Relaxed structures from a DFT study of an adlayer of Cp on Al-terminated D023-ZrAl3(110)

They can include metastable forms and reference structures, such as a clean host or a free molecule. Learned potentials proposed many of the starting structures, and made any amorphous part.

A slab (Al110C45H45Zr30), relaxed in rev-vdW-DF2 with the first 80 atoms held:
230
Lattice="16.5987 0 0 -7.5872 14.7631 0 0 0 27.5" pbc="T T F"
Al 8.299 0 6
Al 15.389 0.738 6
Al 5.881 1.476 6
Al 12.971 2.215 6
Al 3.462 2.953 6
Al 10.552 3.691 6
Al 1.044 4.429 6
Al 8.134 5.167 6
Al -1.375 5.905 6
Al 5.715 6.643 6
Al -3.794 7.382 6
Al 3.296 8.12 6
Al 10.386 8.858 6
Al 0.878 9.596 6
Al 7.968 10.334 6
Al -1.541 11.072 6
Al 5.549 11.81 6
Al -3.959 12.549 6
Al 3.131 13.287 6
Al -6.378 14.025 6
Al 3.546 0.37 7.417
Zr 10.692 1.2 7.417
Zr 1.07 1.753 7.417
Al 8.216 2.583 7.417
Al -1.292 3.323 7.417
Zr 5.854 4.153 7.417
Zr 12.831 4.705 7.417
Al 3.379 5.535 7.417
Al 10.47 6.275 7.417
Zr 1.017 7.105 7.417
Zr 7.994 7.658 7.417
Al -1.458 8.488 7.417
Al 5.633 9.228 7.417
Zr -3.82 10.058 7.417
Zr 3.157 10.611 7.417
Al 10.303 11.441 7.417
Al 0.796 12.181 7.417
Zr 7.942 13.011 7.417
Zr -1.68 13.563 7.417
Al 5.466 14.393 7.417
Al 8.299 0 8.834
Al 15.389 0.738 8.834
Al 5.881 1.476 8.834
Al 12.971 2.215 8.834
Al 3.462 2.953 8.834
Al 10.552 3.691 8.834
Al 1.044 4.429 8.834
Al 8.134 5.167 8.834
Al -1.375 5.905 8.834
Al 5.715 6.643 8.834
Al -3.794 7.382 8.834
Al 3.296 8.12 8.834
Al 10.386 8.858 8.834
Al 0.878 9.596 8.834
Al 7.968 10.334 8.834
Al -1.541 11.072 8.834
Al 5.549 11.81 8.834
Al -3.959 12.549 8.834
Al 3.131 13.287 8.834
Al -6.378 14.025 8.834
Zr 3.488 0.276 10.25
Al 10.634 1.106 10.25
Al 1.127 1.846 10.25
Zr 8.273 2.676 10.25
Zr -1.349 3.229 10.25
Al 5.797 4.059 10.25
Al 12.889 4.799 10.25
Zr 3.436 5.629 10.25
Zr 10.413 6.182 10.25
Al 0.96 7.012 10.25
Al 8.051 7.752 10.25
Zr -1.401 8.582 10.25
Zr 5.576 9.134 10.25
Al -3.877 9.964 10.25
Al 3.214 10.704 10.25
Zr 10.36 11.534 10.25
Zr 0.738 12.087 10.25
Al 7.885 12.917 10.25
Al -1.623 13.657 10.25
Zr 5.523 14.487 10.25
Al 1.041 4.431 11.543
Al 8.295 0.011 11.591
Al 5.896 1.474 11.587
Al 3.471 2.942 11.563
Al -3.791 7.381 11.554
Al 10.379 8.864 11.603
Al 7.967 10.334 11.602
Al 5.546 11.819 11.614
Al 3.128 13.285 11.602
Al 15.377 0.75 11.7
Al 12.99 2.21 11.698
Al 10.541 3.691 11.691
Al 8.142 5.164 11.691
Al -1.378 5.903 11.657
Al 5.709 6.659 11.692
Al 3.303 8.117 11.699
Al 0.868 9.602 11.706
Al -1.523 11.077 11.718
Al -3.958 12.558 11.703
Al -6.364 14.013 11.701
Zr 10.712 1.19 13.018
Zr 1.075 1.764 13.023
Zr 5.849 4.167 13.017
Zr 12.821 4.712 13.013
Zr 1.014 7.092 13.02
Zr 7.991 7.656 12.996
Zr -3.826 10.043 13.028
Zr 3.16 10.607 13.022
Zr 7.934 13.008 13.019
Zr -1.678 13.59 13.105
Al 8.257 2.639 13.323
Al -1.349 3.254 13.321
Al 10.325 11.492 13.312
Al 3.475 0.28 13.402
Al 3.462 5.678 13.404
Al 10.388 6.173 13.423
Al -1.402 8.537 13.419
Al 5.596 9.157 13.377
Al 0.753 12.092 13.351
Al 5.531 14.48 13.372
Al 3.437 3.001 14.18
Al 1.056 4.435 14.162
Al 12.783 7.372 14.172
Al 8.436 0.011 14.275
Al 5.846 1.606 14.272
Al 10.406 8.872 14.347
Al 3.186 13.251 14.342
Al 7.982 10.373 14.35
Al 5.544 11.796 14.368
Al -1.408 5.833 14.499
Al 15.425 0.707 14.603
Al 12.937 2.247 14.6
Al 10.593 3.649 14.579
Al 8.1 5.188 14.591
Al 5.794 6.643 14.616
Al 3.259 8.141 14.614
Al 0.912 9.553 14.61
Al -1.618 11.043 14.608
Al -3.987 12.477 14.575
Al -6.435 14.045 14.576
H -1.794 13.767 15.487
C -1.17 14.594 15.897
H 9.525 7.803 16.218
H 7.33 9.199 16.293
H -0.766 7.056 16.363
H 6.307 12.898 16.45
H 0.709 13.492 16.362
C 0.17 14.437 16.399
H 4.119 14.384 16.446
C 5.879 1.017 16.494
H 4.818 1.263 16.506
H -0.526 2.106 16.524
H 13.856 3.422 16.535
C 9.54 8.872 16.46
C 8.302 9.656 16.51
C 5.304 12.468 16.498
C 15.121 1.58 16.643
C 13.855 2.332 16.639
C -1.164 6.048 16.578
H 1.308 11.013 16.579
H 9.598 12.879 16.632
C 4.108 13.301 16.561
C -6.028 13.381 16.633
H 9.859 2.562 16.684
C 9.826 3.653 16.654
H 7.597 3.878 16.69
C 8.56 4.388 16.681
C 3.935 7.762 16.724
C 0.374 10.461 16.703
C -0.951 11.099 16.669
H -4.807 11.501 16.678
H -1.031 12.187 16.749
C -4.786 12.594 16.688
C 5.262 7.136 16.76
H 0.792 4.939 16.933
H 3.786 8.819 16.949
C 2.996 6.728 17.008
H 1.915 6.844 17.039
H 6.174 7.688 16.996
C 5.056 5.762 17.063
C 10.812 4.519 17.209
H 5.841 5.019 17.182
C -0.242 5.115 17.234
C 3.676 5.515 17.168
H -3.279 6.586 17.194
C 4.981 11.244 17.155
C 7.995 0.731 17.326
H 11.87 4.295 17.325
H 3.216 4.541 17.33
C 8.834 5.654 17.262
H 5.659 10.404 17.297
C 3.127 12.563 17.256
C -5.765 14.596 17.331
C 6.864 1.54 17.379
C -2.386 5.986 17.38
C 0.238 9.267 17.44
C 10.422 9.44 17.413
C -1.822 10.233 17.41
C -3.851 13.363 17.426
C 14.93 0.475 17.521
H 1.12 0.653 17.467
C 12.976 1.641 17.517
C 10.211 5.741 17.539
H 8.099 6.435 17.452
C 8.494 10.657 17.499
H 2.141 12.925 17.539
H 11.437 9.093 17.611
H -2.882 10.414 17.585
C 3.651 11.295 17.585
H 11.952 1.939 17.747
H 1.043 8.57 17.667
H -2.836 13.058 17.677
C -1.109 9.118 17.843
H 7.758 11.404 17.795
H 8.086 14.477 17.754
C -4.441 14.588 17.782
H 8.907 0.863 17.906
H 10.725 6.613 17.938
C 13.624 0.507 18.026
H 6.733 2.41 18.02
C 9.787 10.533 18.028
H 3.112 10.509 18.112
H 3.634 0.63 18.328
C -0.885 4.518 18.292
C -2.217 5.062 18.385
H -1.515 8.266 18.383
H 5.589 14.52 18.676
H 10.236 11.197 18.766
H -0.475 3.749 18.947
H 13.635 4.766 19.122

A slab (Al110C50H50Zr30), relaxed in rev-vdW-DF2 with the first 80 atoms held:
240
Lattice="16.5987 0 0 -7.5872 14.7631 0 0 0 27.5" pbc="T T F"
Al 8.299 0 6
Al 15.389 0.738 6
Al 5.881 1.476 6
Al 12.971 2.215 6
Al 3.462 2.953 6
Al 10.552 3.691 6
Al 1.044 4.429 6
Al 8.134 5.167 6
Al -1.375 5.905 6
Al 5.715 6.643 6
Al -3.794 7.382 6
Al 3.296 8.12 6
Al 10.386 8.858 6
Al 0.878 9.596 6
Al 7.968 10.334 6
Al -1.541 11.072 6
Al 5.549 11.81 6
Al -3.959 12.549 6
Al 3.131 13.287 6
Al -6.378 14.025 6
Al 3.546 0.37 7.417
Zr 10.692 1.2 7.417
Zr 1.07 1.753 7.417
Al 8.216 2.583 7.417
Al -1.292 3.323 7.417
Zr 5.854 4.153 7.417
Zr 12.831 4.705 7.417
Al 3.379 5.535 7.417
Al 10.47 6.275 7.417
Zr 1.017 7.105 7.417
Zr 7.994 7.658 7.417
Al -1.458 8.488 7.417
Al 5.633 9.228 7.417
Zr -3.82 10.058 7.417
Zr 3.157 10.611 7.417
Al 10.303 11.441 7.417
Al 0.796 12.181 7.417
Zr 7.942 13.011 7.417
Zr -1.68 13.563 7.417
Al 5.466 14.393 7.417
Al 8.299 0 8.834
Al 15.389 0.738 8.834
Al 5.881 1.476 8.834
Al 12.971 2.215 8.834
Al 3.462 2.953 8.834
Al 10.552 3.691 8.834
Al 1.044 4.429 8.834
Al 8.134 5.167 8.834
Al -1.375 5.905 8.834
Al 5.715 6.643 8.834
Al -3.794 7.382 8.834
Al 3.296 8.12 8.834
Al 10.386 8.858 8.834
Al 0.878 9.596 8.834
Al 7.968 10.334 8.834
Al -1.541 11.072 8.834
Al 5.549 11.81 8.834
Al -3.959 12.549 8.834
Al 3.131 13.287 8.834
Al -6.378 14.025 8.834
Zr 3.488 0.276 10.25
Al 10.634 1.106 10.25
Al 1.127 1.846 10.25
Zr 8.273 2.676 10.25
Zr -1.349 3.229 10.25
Al 5.797 4.059 10.25
Al 12.889 4.799 10.25
Zr 3.436 5.629 10.25
Zr 10.413 6.182 10.25
Al 0.96 7.012 10.25
Al 8.051 7.752 10.25
Zr -1.401 8.582 10.25
Zr 5.576 9.134 10.25
Al -3.877 9.964 10.25
Al 3.214 10.704 10.25
Zr 10.36 11.534 10.25
Zr 0.738 12.087 10.25
Al 7.885 12.917 10.25
Al -1.623 13.657 10.25
Zr 5.523 14.487 10.25
Al 5.867 1.477 11.599
Al 3.466 2.942 11.622
Al 1.031 4.43 11.588
Al -1.37 5.896 11.618
Al 12.792 7.382 11.599
Al 10.39 8.848 11.623
Al 7.956 10.335 11.586
Al 5.556 11.801 11.626
Al 3.118 13.287 11.59
Al 0.716 14.753 11.617
Al 15.385 0.752 11.702
Al 12.98 2.216 11.696
Al 10.548 3.703 11.701
Al 8.141 5.166 11.695
Al 5.711 6.656 11.701
Al 3.308 8.123 11.696
Al 0.874 9.61 11.701
Al -1.534 11.072 11.695
Al -3.963 12.559 11.7
Al -6.369 14.027 11.693
Zr 10.691 1.206 13.005
Zr 1.08 1.769 13.024
Zr 5.849 4.154 13.011
Zr 12.844 4.718 13.031
Zr 1.021 7.116 13.001
Zr 8.005 7.672 13.028
Zr -3.824 10.058 13.013
Zr 3.171 10.627 13.03
Zr 7.946 13.021 13.005
Zr -1.669 13.576 13.026
Al 3.505 0.304 13.318
Al 8.273 2.668 13.34
Al -1.337 3.248 13.347
Al 10.426 6.201 13.328
Al -1.398 8.574 13.341
Al 5.59 9.161 13.34
Al 0.748 12.1 13.337
Al 3.439 5.631 13.353
Al 10.366 11.536 13.353
Al 5.528 14.484 13.352
Al 5.872 1.522 14.346
Al 1.041 4.478 14.312
Al -3.795 7.422 14.342
Al 7.966 10.386 14.307
Al 3.128 13.333 14.315
Al 8.312 0.032 14.386
Al 3.466 2.996 14.402
Al -1.353 5.942 14.391
Al 10.393 8.894 14.405
Al 5.566 11.857 14.413
Al 15.476 0.74 14.623
Al 12.935 2.233 14.591
Al 10.637 3.687 14.622
Al 8.095 5.182 14.586
Al 5.801 6.643 14.614
Al 3.268 8.147 14.59
Al 0.963 9.595 14.62
Al -1.578 11.085 14.584
Al -3.867 12.551 14.621
Al -6.404 14.054 14.589
H 3.841 0.362 15.947
H 10.909 6.215 15.978
H 6.597 9.201 16.144
H 1.776 12.098 16.136
H -0.101 3.283 16.224
H 7.788 3.272 16.208
H -1.874 9.197 16.235
H 12.565 0.48 16.333
C 4.228 1.298 16.333
H 2.871 6.45 16.343
C 11.244 7.176 16.348
H 9.835 12.285 16.293
C 6.765 10.237 16.428
C 1.894 13.143 16.41
C -0.022 4.344 16.451
H -2.191 4.864 16.482
C -1.167 5.246 16.499
C 5.712 11.236 16.54
H -0.238 13.769 16.471
C 0.803 14.099 16.483
C 13.365 1.17 16.604
C 3.443 2.469 16.598
C 8.526 3.991 16.562
H 5.304 5.58 16.648
C 3.693 7.116 16.605
H 9.311 8.221 16.621
C 10.398 8.316 16.573
C -1.128 9.92 16.563
H 4.658 10.951 16.579
H -4.32 11.47 16.649
C -5.969 12.964 16.603
C 14.769 0.759 16.721
H 2.354 2.437 16.654
H 10.26 2.613 16.686
C 9.944 3.661 16.733
C 5.082 6.652 16.709
H 0.604 8.54 16.706
C 0.289 9.589 16.728
C -4.571 12.535 16.732
H 7.442 14.458 16.69
C 5.534 1.51 16.826
H 6.295 0.74 16.914
C 12.52 7.457 16.874
H -3.277 6.728 16.966
C 7.909 10.739 17.072
C 2.999 13.699 17.074
C 8.887 0.446 17.244
C 1.032 4.96 17.151
H 8.851 10.215 17.188
H 3.947 13.197 17.224
H 2.015 4.531 17.317
C -0.745 6.379 17.266
C 11.184 9.255 17.328
C 6.277 12.308 17.312
C 13.196 2.303 17.436
C 4.288 3.356 17.352
C 8.245 5.081 17.416
C -1.393 11.039 17.384
H 8.319 1.334 17.516
C 5.546 2.785 17.474
H 7.268 5.535 17.542
H -1.356 7.242 17.521
C 3.569 8.235 17.465
C -4.134 8.745 17.488
H -2.365 11.504 17.505
C -6.149 14.051 17.49
C 10.221 0.215 17.568
C 15.369 1.667 17.646
H 12.264 2.839 17.58
C 0.591 6.216 17.626
C 5.719 7.517 17.65
H 2.659 8.804 17.62
C 7.604 12.018 17.601
H 5.768 13.215 17.626
H -7.081 14.588 17.636
C 10.441 4.57 17.717
H 10.836 10.209 17.718
C 0.803 10.526 17.678
C -3.987 13.385 17.718
H 3.992 4.314 17.774
H -0.19 1.661 17.968
H 6.394 3.225 17.993
H 6.762 7.471 17.958
H -3.317 9.236 18.011
H 1.829 10.578 18.038
C -0.207 11.413 18.048
H 10.872 0.888 18.122
C 14.424 2.609 18.052
H 11.466 4.625 18.081
C 9.421 5.439 18.104
C 4.808 8.484 18.081
H -2.95 13.365 18.052
H 1.193 6.922 18.194
H 8.29 12.652 18.156
C -4.936 14.313 18.152
H 14.615 3.456 18.709
H -0.088 12.267 18.713
H 9.528 6.275 18.794
H 5.034 9.312 18.75
H 2.833 0.362 18.853

A slab (Al110C50H50Zr30), relaxed in rev-vdW-DF2 with the first 80 atoms held:
240
Lattice="16.5987 0 0 -7.5872 14.7631 0 0 0 27.5" pbc="T T F"
Al 8.299 0 6
Al 15.389 0.738 6
Al 5.881 1.476 6
Al 12.971 2.215 6
Al 3.462 2.953 6
Al 10.552 3.691 6
Al 1.044 4.429 6
Al 8.134 5.167 6
Al -1.375 5.905 6
Al 5.715 6.643 6
Al -3.794 7.382 6
Al 3.296 8.12 6
Al 10.386 8.858 6
Al 0.878 9.596 6
Al 7.968 10.334 6
Al -1.541 11.072 6
Al 5.549 11.81 6
Al -3.959 12.549 6
Al 3.131 13.287 6
Al -6.378 14.025 6
Al 3.546 0.37 7.417
Zr 10.692 1.2 7.417
Zr 1.07 1.753 7.417
Al 8.216 2.583 7.417
Al -1.292 3.323 7.417
Zr 5.854 4.153 7.417
Zr 12.831 4.705 7.417
Al 3.379 5.535 7.417
Al 10.47 6.275 7.417
Zr 1.017 7.105 7.417
Zr 7.994 7.658 7.417
Al -1.458 8.488 7.417
Al 5.633 9.228 7.417
Zr -3.82 10.058 7.417
Zr 3.157 10.611 7.417
Al 10.303 11.441 7.417
Al 0.796 12.181 7.417
Zr 7.942 13.011 7.417
Zr -1.68 13.563 7.417
Al 5.466 14.393 7.417
Al 8.299 0 8.834
Al 15.389 0.738 8.834
Al 5.881 1.476 8.834
Al 12.971 2.215 8.834
Al 3.462 2.953 8.834
Al 10.552 3.691 8.834
Al 1.044 4.429 8.834
Al 8.134 5.167 8.834
Al -1.375 5.905 8.834
Al 5.715 6.643 8.834
Al -3.794 7.382 8.834
Al 3.296 8.12 8.834
Al 10.386 8.858 8.834
Al 0.878 9.596 8.834
Al 7.968 10.334 8.834
Al -1.541 11.072 8.834
Al 5.549 11.81 8.834
Al -3.959 12.549 8.834
Al 3.131 13.287 8.834
Al -6.378 14.025 8.834
Zr 3.488 0.276 10.25
Al 10.634 1.106 10.25
Al 1.127 1.846 10.25
Zr 8.273 2.676 10.25
Zr -1.349 3.229 10.25
Al 5.797 4.059 10.25
Al 12.889 4.799 10.25
Zr 3.436 5.629 10.25
Zr 10.413 6.182 10.25
Al 0.96 7.012 10.25
Al 8.051 7.752 10.25
Zr -1.401 8.582 10.25
Zr 5.576 9.134 10.25
Al -3.877 9.964 10.25
Al 3.214 10.704 10.25
Zr 10.36 11.534 10.25
Zr 0.738 12.087 10.25
Al 7.885 12.917 10.25
Al -1.623 13.657 10.25
Zr 5.523 14.487 10.25
Al 5.868 1.476 11.601
Al 3.466 2.942 11.623
Al 1.032 4.43 11.587
Al -1.368 5.896 11.626
Al 12.793 7.382 11.591
Al 10.39 8.847 11.617
Al 7.955 10.335 11.599
Al 5.553 11.8 11.622
Al 3.118 13.288 11.588
Al 0.717 14.753 11.616
Al 15.385 0.751 11.701
Al 12.982 2.218 11.696
Al 10.548 3.705 11.701
Al 8.14 5.166 11.695
Al 5.712 6.654 11.7
Al 3.306 8.122 11.694
Al 0.873 9.61 11.702
Al -1.532 11.074 11.696
Al -3.964 12.56 11.701
Al -6.371 14.024 11.695
Zr 10.695 1.21 13.001
Zr 1.08 1.768 13.027
Zr 5.848 4.152 13.013
Zr 12.845 4.722 13.031
Zr 1.022 7.116 13.004
Zr 8.005 7.671 13.027
Zr -3.822 10.063 13.006
Zr 3.167 10.627 13.024
Zr 7.936 13.013 13.011
Zr -1.668 13.575 13.03
Al 3.503 0.297 13.325
Al 8.274 2.667 13.336
Al -1.333 3.257 13.342
Al 10.42 6.193 13.339
Al 5.593 9.164 13.317
Al 10.36 11.526 13.342
Al 0.749 12.105 13.348
Al 3.441 5.633 13.358
Al -1.396 8.578 13.35
Al 5.525 14.49 13.355
Al 5.878 1.515 14.348
Al 1.042 4.481 14.308
Al -3.797 7.427 14.316
Al 7.959 10.382 14.347
Al 3.127 13.337 14.313
Al 8.321 0.036 14.387
Al 3.467 2.988 14.405
Al -1.357 5.952 14.414
Al 10.398 8.889 14.387
Al 5.553 11.856 14.403
Al 15.476 0.74 14.615
Al 12.942 2.243 14.591
Al 10.635 3.687 14.62
Al 8.093 5.177 14.583
Al 5.808 6.646 14.618
Al 3.273 8.153 14.591
Al 0.964 9.598 14.624
Al -1.577 11.088 14.588
Al -3.873 12.545 14.621
Al -6.417 14.043 14.586
H 3.91 0.316 15.961
H 5.934 9.226 15.954
H 11.415 6.189 16.127
H 7.826 3.229 16.201
H -0.261 3.299 16.166
H 2.014 12.136 16.227
H 9.86 12.159 16.218
C 4.274 1.264 16.34
H 2.887 6.438 16.318
H -1.921 9.293 16.312
C 6.319 10.163 16.339
H 12.539 0.561 16.355
C -0.111 4.342 16.437
C 11.545 7.231 16.407
C 2.081 13.199 16.449
C 8.552 3.963 16.546
C -1.186 5.321 16.539
H 9.422 7.882 16.479
C 10.467 8.199 16.486
H -0.095 13.693 16.463
C 0.924 14.087 16.492
C 13.365 1.227 16.611
H 2.374 2.358 16.639
C 3.462 2.42 16.587
H -2.234 5.013 16.573
H 5.311 5.563 16.628
C 3.702 7.1 16.615
C -1.136 9.995 16.595
C 5.531 11.333 16.6
C -5.99 12.869 16.569
C 14.754 0.76 16.712
H 10.311 2.624 16.716
C 9.972 3.666 16.73
C 5.091 6.634 16.723
H 0.555 8.552 16.707
C 0.274 9.611 16.726
H 4.442 11.299 16.655
H -4.275 11.465 16.671
C -4.575 12.518 16.729
H 7.387 14.45 16.654
C 5.569 1.508 16.843
C 7.623 10.38 16.833
H 6.347 0.754 16.931
H 8.387 9.612 16.924
C 1.015 4.868 17.094
C -3.937 7.774 17.06
H 1.97 4.367 17.215
H -2.994 7.259 17.206
C 10.982 9.304 17.245
C 3.121 13.826 17.161
C 8.912 0.458 17.266
C 4.283 3.333 17.338
C 8.252 5.087 17.347
C -0.65 6.404 17.313
H 4.108 13.409 17.333
C -1.331 11.135 17.41
C 6.373 12.224 17.353
C -6.253 13.95 17.439
H 8.288 1.312 17.518
C 13.247 2.348 17.468
C 5.552 2.791 17.474
H 7.267 5.527 17.455
C 3.56 8.178 17.521
H 10.426 10.198 17.521
H -2.275 11.653 17.541
C 7.632 11.656 17.478
C 10.249 0.311 17.636
C 15.395 1.626 17.647
H 12.339 2.921 17.626
C 0.68 6.141 17.616
H -1.178 7.304 17.618
C -4.283 9.058 17.558
C 0.85 10.54 17.647
H -7.222 14.417 17.575
H 3.963 4.291 17.744
C 10.454 4.622 17.678
C 5.708 7.456 17.712
H 2.645 8.737 17.686
C -4.061 13.408 17.721
H 6.074 13.181 17.773
H -0.159 1.578 17.952
H 6.388 3.256 17.99
C 9.422 5.492 18.024
H 6.748 7.406 18.031
H 1.886 10.554 17.979
C -0.114 11.469 18.034
H 8.478 12.098 17.999
C 14.488 2.596 18.079
H 11.474 4.698 18.052
H -3.62 9.723 18.107
H -3.033 13.447 18.079
C -5.068 14.285 18.125
H 10.837 1.022 18.212
H 1.349 6.791 18.175
C 4.787 8.401 18.17
H 14.718 3.424 18.746
H 9.514 6.354 18.683
H 0.055 12.325 18.685
H 2.641 0.347 18.825
H 4.998 9.2 18.879

A slab (Al110C50H50Zr30), relaxed in rev-vdW-DF2 with the first 80 atoms held:
240
Lattice="16.5987 0 0 -7.5872 14.7631 0 0 0 27.5" pbc="T T F"
Al 8.299 0 6
Al 15.389 0.738 6
Al 5.881 1.476 6
Al 12.971 2.215 6
Al 3.462 2.953 6
Al 10.552 3.691 6
Al 1.044 4.429 6
Al 8.134 5.167 6
Al -1.375 5.905 6
Al 5.715 6.643 6
Al -3.794 7.382 6
Al 3.296 8.12 6
Al 10.386 8.858 6
Al 0.878 9.596 6
Al 7.968 10.334 6
Al -1.541 11.072 6
Al 5.549 11.81 6
Al -3.959 12.549 6
Al 3.131 13.287 6
Al -6.378 14.025 6
Al 3.546 0.37 7.417
Zr 10.692 1.2 7.417
Zr 1.07 1.753 7.417
Al 8.216 2.583 7.417
Al -1.292 3.323 7.417
Zr 5.854 4.153 7.417
Zr 12.831 4.705 7.417
Al 3.379 5.535 7.417
Al 10.47 6.275 7.417
Zr 1.017 7.105 7.417
Zr 7.994 7.658 7.417
Al -1.458 8.488 7.417
Al 5.633 9.228 7.417
Zr -3.82 10.058 7.417
Zr 3.157 10.611 7.417
Al 10.303 11.441 7.417
Al 0.796 12.181 7.417
Zr 7.942 13.011 7.417
Zr -1.68 13.563 7.417
Al 5.466 14.393 7.417
Al 8.299 0 8.834
Al 15.389 0.738 8.834
Al 5.881 1.476 8.834
Al 12.971 2.215 8.834
Al 3.462 2.953 8.834
Al 10.552 3.691 8.834
Al 1.044 4.429 8.834
Al 8.134 5.167 8.834
Al -1.375 5.905 8.834
Al 5.715 6.643 8.834
Al -3.794 7.382 8.834
Al 3.296 8.12 8.834
Al 10.386 8.858 8.834
Al 0.878 9.596 8.834
Al 7.968 10.334 8.834
Al -1.541 11.072 8.834
Al 5.549 11.81 8.834
Al -3.959 12.549 8.834
Al 3.131 13.287 8.834
Al -6.378 14.025 8.834
Zr 3.488 0.276 10.25
Al 10.634 1.106 10.25
Al 1.127 1.846 10.25
Zr 8.273 2.676 10.25
Zr -1.349 3.229 10.25
Al 5.797 4.059 10.25
Al 12.889 4.799 10.25
Zr 3.436 5.629 10.25
Zr 10.413 6.182 10.25
Al 0.96 7.012 10.25
Al 8.051 7.752 10.25
Zr -1.401 8.582 10.25
Zr 5.576 9.134 10.25
Al -3.877 9.964 10.25
Al 3.214 10.704 10.25
Zr 10.36 11.534 10.25
Zr 0.738 12.087 10.25
Al 7.885 12.917 10.25
Al -1.623 13.657 10.25
Zr 5.523 14.487 10.25
Al 5.869 1.477 11.588
Al 3.468 2.942 11.626
Al 1.031 4.43 11.588
Al -1.371 5.895 11.617
Al 12.791 7.382 11.599
Al 10.39 8.848 11.622
Al 7.956 10.335 11.587
Al 5.556 11.801 11.622
Al 3.118 13.287 11.594
Al 0.716 14.753 11.623
Al 15.386 0.752 11.702
Al 12.978 2.214 11.695
Al 10.549 3.701 11.701
Al 8.142 5.168 11.694
Al 5.711 6.657 11.702
Al 3.307 8.122 11.696
Al 0.874 9.609 11.701
Al -1.534 11.072 11.695
Al -3.963 12.56 11.7
Al -6.367 14.028 11.695
Zr 10.689 1.202 13.009
Zr 1.082 1.769 13.027
Zr 5.855 4.16 13.007
Zr 12.843 4.717 13.028
Zr 1.018 7.113 13.003
Zr 8.005 7.673 13.026
Zr -3.825 10.059 13.011
Zr 3.171 10.625 13.032
Zr 7.947 13.021 13.003
Zr -1.669 13.577 13.028
Al 3.504 0.304 13.329
Al 8.277 2.673 13.349
Al -1.34 3.243 13.341
Al 10.429 6.205 13.323
Al -1.401 8.572 13.338
Al 5.589 9.157 13.347
Al 0.749 12.103 13.333
Al 5.528 14.481 13.344
Al 3.44 5.627 13.352
Al 10.365 11.537 13.355
Al 5.874 1.529 14.314
Al 1.038 4.478 14.31
Al -3.798 7.425 14.347
Al 7.966 10.384 14.31
Al 3.13 13.33 14.326
Al 8.307 0.035 14.402
Al 3.472 3.002 14.414
Al -1.36 5.939 14.388
Al 10.392 8.897 14.403
Al 5.569 11.852 14.402
Al 15.476 0.737 14.623
Al 12.934 2.228 14.586
Al 10.641 3.688 14.623
Al 8.102 5.189 14.59
Al 5.802 6.643 14.621
Al 3.264 8.141 14.59
Al 0.962 9.59 14.62
Al -1.578 11.085 14.586
Al -3.87 12.548 14.615
Al -6.401 14.056 14.593
H 4.234 0.344 16.049
H 10.811 6.246 15.956
H 1.477 12.093 16.037
H -0.223 3.258 16.168
H -1.874 9.169 16.209
H 6.758 9.194 16.2
H 12.621 0.372 16.268
H 7.756 3.364 16.269
H 2.89 6.404 16.337
C 11.184 7.189 16.337
H 9.806 12.346 16.331
C 4.485 1.343 16.389
C -0.121 4.31 16.423
C 6.871 10.248 16.444
C 1.715 13.096 16.372
H -2.27 4.89 16.475
C -1.236 5.243 16.488
H 4.722 10.839 16.528
C 5.758 11.187 16.519
C 0.756 14.165 16.529
C 13.384 1.088 16.576
H 2.459 2.233 16.611
C 3.534 2.423 16.556
C 8.533 4.058 16.592
C 3.697 7.087 16.603
H 9.293 8.3 16.645
C 10.382 8.351 16.591
C -1.137 9.893 16.554
H -4.361 11.481 16.643
C -5.975 13.014 16.607
H -0.317 13.962 16.562
C 14.798 0.737 16.728
H 10.21 2.603 16.662
C 9.939 3.663 16.73
H 5.345 5.591 16.683
C 5.096 6.658 16.718
H 0.6 8.521 16.695
C 0.28 9.568 16.73
C -4.585 12.552 16.718
H 7.513 14.446 16.71
C 12.483 7.422 16.838
H -3.343 6.663 16.928
C 5.699 1.731 16.982
C 2.925 13.5 16.959
H 6.581 1.107 17.079
C 0.963 4.892 17.101
C 7.96 10.821 17.126
H 3.8 12.866 17.068
C 9.011 0.424 17.29
C 4.215 3.426 17.33
H 1.927 4.421 17.255
C -0.771 6.362 17.254
C 11.211 9.254 17.345
H 8.931 10.357 17.269
C 6.235 12.297 17.292
C 13.147 2.219 17.39
C 3.544 8.22 17.438
C -1.419 10.998 17.389
C 10.323 0.033 17.521
H 12.187 2.707 17.515
C 8.32 5.147 17.468
H -1.359 7.238 17.522
C -4.123 8.701 17.477
H -2.396 11.453 17.508
C -6.112 14.116 17.486
H 8.567 1.358 17.63
C 5.521 3.019 17.559
H 7.373 5.655 17.612
C 0.565 6.161 17.59
C 5.709 7.557 17.644
H 2.619 8.769 17.582
C 7.569 12.086 17.625
H 5.663 13.179 17.572
H -7.026 14.679 17.642
C 15.337 1.673 17.663
H 3.789 4.36 17.69
C 10.497 4.534 17.715
C 0.778 10.493 17.699
C -3.963 13.4 17.681
H 10.899 10.212 17.758
H -0.231 1.712 18.012
C 14.346 2.579 18.037
H 6.75 7.537 17.962
H -3.283 9.157 17.995
H -2.921 13.357 17.996
H 11.075 0.609 18.056
H 6.277 3.577 18.106
H 11.532 4.541 18.055
C 9.524 5.443 18.135
C 4.776 8.51 18.053
H 1.802 10.552 18.064
C -0.242 11.369 18.071
C -4.881 14.356 18.12
H 1.196 6.847 18.151
H 8.203 12.766 18.189
H 14.485 3.436 18.694
H 4.978 9.353 18.71
H -0.135 12.215 18.748
H 2.922 0.41 18.807
H 9.683 6.264 18.833
